Crystal  Space group  Theory  DOS near E_F (about ±0.2 eV) [states/eV per atom]
CuPdCo2O4  P2/m  LDA  0.282